Crystal; Case; Theory; Remark; Result
additional antimony atom in the amorphous Ta50Si20N30 matrix; relaxation started from the biggest holes in the network, averaged over sites; r2SCAN; "this method missed its lab check; a learned potential made the glass; other atoms move most in some hops; single hops understate the barrier to diffusion"; lowest barrier for a single hop 1.94 eV
additional titanium atom in the amorphous Ru46W28N26 matrix; relaxation started from the biggest holes in the network, averaged over sites; PBEsol on r2SCAN geometries; "the same calculation in r2SCAN missed its lab check; a learned potential made the glass; other atoms move most in some hops; some hops don't start from their lowest state; the glass settled further at some sites; single hops understate the barrier to diffusion"; "lowest barrier for a single hop 1.25 eV; E_sol(TS) of the lowest-barrier hop, ref. bulk Ti -0.59 eV"
additional lanthanum atom in the amorphous W36Si14N50 matrix; relaxation started from the biggest holes in the network, averaged over sites; PBEsol on r2SCAN geometries; "the same calculation in r2SCAN missed its lab check; a learned potential made the glass; the glass settled further at some sites; single hops understate the barrier to diffusion"; "lowest barrier for a single hop 2.48 eV; E_sol(TS) of the lowest-barrier hop, ref. bulk La -0.40 eV"